Calculated properties

When a surface Ta atom (bonded to 10 Ta, and to F and Mo of the adsorbate; 0.1 Å above the adsorbate-free surface's top heavy atom; one of 2 alike) beside reacted MoF6 (split into F4Mo (on Ta) and 2 × F (on Ta)) on pristine tantalum (110) substrate (surface coverage 0.81 nm⁻²) is calculated with r²SCAN ΔSCF on r²SCAN+rVV10 geometries (remark: its lab check passed, but had no case like this; other products may be lower), the core-level Ta 4f7/2 binding energy (from the Fermi level, calibrated to one measured line) is 22.14 eV, the core-level Ta 4f7/2 binding-energy shift (relative to the substrate's own line) is 0.57 eV, the initial-state part of the Ta 4f7/2 shift (relative to the substrate's own line) is 0.55 eV and the final-state (screening) part of the Ta 4f7/2 shift (relative to the substrate's own line) is 0.02 eV.
When the reaction O-Pd(acac)* + HCOOH → O-Pd(O2CH)* + Hacac (co-reactant's ligand exchange; following O-H* + Pd(acac)2 → O-Pd(acac)* + Hacac; the grafted Pd is bonded to one O and one OH of the surface) on hydroxylated α-cristobalite SiO₂(101) (single silanols, 4.9 OH/nm²) (computational cell spanning 1.63 nm^2) is calculated with transition-state theory on RPBE//r²SCAN+rVV10 (remark: r2SCAN+rVV10 missed its lab check on barriers), the log10 of the rate constant of crossing the barrier in s⁻¹ (from the adsorbed state, 300 °C) is 2.5 and the log10 of the rate constant of crossing the barrier in s⁻¹ (from the adsorbed state, 400 °C) is 4.1.
We ran PBEsol ΔSCF on r²SCAN+rVV10 geometries on an N atom (bonded to 3 H, and to Hf of the surface; donating an H bond to O) of intact adsorbed NH3 on pristine (001) facet of m-HfO₂ (surface coverage 0.95 nm⁻²) (remark: its lab check passed, but had no case like this; the surface is metastable, as it has a lower form) and found that its core-level N 1s binding energy (from the vacuum level of the adsorbate-free surface, calibrated to one measured line) is 405.93 eV.
We ran HSE06 on r²SCAN geometries on an O atom (bonded to 2 Ga and 1 Zn; 3.73 Å from the defect) at interstitial H (charge -1; as a hydroxyl; nearest metals Ga at 2.3 Å, Ga at 2.6 Å, Ga at 2.7 Å, Zn at 3.0 Å and Ga at 3.2 Å) in non-crystalline Ga-Zn oxide of metal composition Ga:Zn = 5:1 (remark: such values missed their lab check; a learned potential made the glass; metals trap two of the electrons; includes a lasting rearrangement of the glass) and found that its quadrupole coupling C_Q of ¹⁷O is 6.24 MHz.
We ran r²SCAN on HSE06 geometries on the point defect Pt_Si in zinc-blende SiGe (F4̄3m, cubic) (an ordered alloy, charge +1, spin 1/2, about C3v symmetry, nucleus: Si with 4 Ge at 2.40 Å, 7.92 Å from the atom with the most spin, mean of 3 alike) (remark: sensitive to the k-mesh; rough, as it's sensitive to the k-mesh; the isotropic part lacks core polarization) and found that its isotropic ²⁹Si hyperfine coupling a is -5.28 MHz and its axial ²⁹Si hyperfine coupling b (A∥ = a + 2b) is -1.34 MHz.
When the point defect Crᵢ in cubic BN (N_defect = 1E+20 cm-3, zero defect charge) is calculated with r²SCAN + T-matrix and Boltzmann transport (remark: this method missed its lab check; may not be converged in the phonon mesh; rough, as an atom is too loosely held to be harmonic), the lattice thermal conductivity at 300 K (with only the defect's force-constant change, as if it had no mass) is 162 W/(m K).
When the reaction Al(C2H5)3* → Al(C2H5)2* + C2H5* on Al/Sc-terminated Al3Sc(111) precovered with 5.2 I per nm² (1.16 nm² cell) is calculated with harmonic transition-state theory on r²SCAN+rVV10//rev-vdW-DF2 (remark: the same calculation in rev-vdW-DF2 missed its lab check on clean surfaces' barriers; the saddle has no imaginary mode on a rigid slab; any barrier to entering the layer is left out; may be too fast, as any rise to the separated fragments isn't counted), the log10 of the reaction probability per collision from the gas (300 °C, if the layer doesn't block it) is -4.0.
We ran HSE06 on V_O+H near the SiO₂/4H-SiC polar-face interfaces (in a-SiO₂ 2.6 Å from interface 1, the Si-face 4H-SiC(0001)/a-SiO₂ interface) (remark: one site in one model; the passivant doesn't stay bonded at the defect; this method missed its lab check) and found that its isotropic C-13 hyperfine coupling of the atom with the most spin (charge state 0) is 92.9 MHz.
We ran r²SCAN on a Ga atom (neighbours O at 1.83, 1.85 and 1.86 Å; H at 1.57 Å; nearest metal Zn at 3.01 Å; 1.57 Å from the defect) at an O vacancy with one H 3.1 Å away (charge -1; as H on metal; the missing O was bonded to 3 Ga; the metals nearest to the vacant site are Ga at 1.6 Å, Ga at 2.3 Å, Ga at 2.6 Å, Ga at 3.0 Å and Zn at 3.2 Å) in amorphous In-Ga-Zn oxide (In:Ga:Zn = 1:4:1) (remark: not checked against measurements; a learned potential made the glass; it may ionize in a larger cell; metals trap two of the electrons, and in HSE06 such forms are almost never as stable as charge +1; includes a lasting rearrangement of the glass; without the cell's charged background, about 0.2 eV higher per unit of positive charge; with the core hole its sign may differ) and found that its initial-state Ga 1s binding-energy shift (relative to its element's mean in the defect-free film) is -0.19 eV and its initial-state Ga 1s binding-energy shift (relative to the same atom without the defect) is 0.01 eV.
When the reaction of WO₂Cl₂ with SiHCl₃ to form WO₂(SiCl₃)Cl and HCl in the gas phase is calculated with transition-state theory with Eckart tunneling on PBE0-D3(BJ)//ωB97X-D3(BJ) (remark: not checked against measurements), the log10 of the rate constant in cm³ molecule⁻¹ s⁻¹ (100 °C, high-pressure limit) is -37.6, the log10 of the rate constant in cm³ molecule⁻¹ s⁻¹ (200 °C, high-pressure limit) is -32.7, the log10 of the rate constant in cm³ molecule⁻¹ s⁻¹ (300 °C, high-pressure limit) is -29.5 and the log10 of the rate constant in cm³ molecule⁻¹ s⁻¹ (400 °C, high-pressure limit) is -27.3.
We ran CCSD(T)//ωB97X-D3(BJ) on the gas-phase dissociative electron attachment e⁻ + ScCl2(NMe2) → ScCl2 + NMe2⁻ (remark: not checked against measurements) and found that its thermochemical threshold energy at 0 K is 3.81 eV.
We ran r²SCAN+rVV10 on polar orthorhombic (Pca21) Hf0.5Zr0.5O2 with Tb on 6.25% of the cation sites and compensating vacancies on 1.56% of the O sites (stress-free, one quasi-random Hf15Zr15Tb2O63 cell, uniform polarization reversal with oxygen crossing the cation planes, through Pbcm) (remark: 4f levels left out) and found that its volume per cation site (at the transition state) is 33.18 Å³ and its calculated band gap (at the transition state) is 3.85 eV.
When a Zn atom (bonded to 4 O; 2.92 Å from the defect) at an O vacancy holding two H (charge 0; as two H on metals; the missing O was bonded to 2 Ga and 1 Zn; nearest metals Ga at 1.8 Å, Zn at 2.0 Å, Zn at 3.0 Å, Zn at 3.1 Å and Ga at 3.2 Å) in non-crystalline Ga-Zn oxide of metal composition Ga:Zn = 1:1 is calculated with HSE06 on r²SCAN geometries (remark: such values missed their lab check; a learned potential made the glass; includes a lasting rearrangement of the glass), the quadrupole coupling C_Q of ⁶⁷Zn is -19.5 MHz.
When Ca on Ga's site next to Hf on Ga's site in β-Ga2O3 (C2/m) (in its lowest form at each charge) is calculated with r²SCAN (remark: not checked against measurements), the lowest principal value of the elastic dipole (positive if it expands the crystal) (charge 0) is 20.7 eV, the middle principal value of the elastic dipole (positive if it expands the crystal) (charge 0) is 22.8 eV and the highest principal value of the elastic dipole (positive if it expands the crystal) (charge 0) is 25.7 eV.
We ran RPBE//rev-vdW-DF2 on atomic H adsorbed on Al-terminated Al₃Ti(110) precovered with 21.4 H per nm² (periodic surface cell of 1.4 square nanometres) (remark: the same calculation in rev-vdW-DF2 missed its lab check on clean surfaces; the surface itself rearranges) and found that its formation energy (against H2(g)) is 0.25 eV and its change in adsorption energy from the clean surface (positive if weaker) is 0.24 eV.
We ran B3LYP-D4/C-PCM on the first intermediate in the aqueous oxidation of the Ge-Si bond of Ge(OH)3-SiH3 (a cluster model of SiGe) by H2O2 with F⁻ (3 further explicit waters, etchant at 1 mol/L, its parts already together, multistep oxidation; at this point: with the bond whole) and found that its Ge-Si distance (bond to the leaving group) is 2.429 Å.